First-principles data

crystal; symmetry; system; method; density of states within about 0.2 eV of the Fermi level [states/eV per atom]
(0 1 0)-oriented ZrTi3N4 surface; C2/m; 7.6 Å film; DFT (PBE); 0.507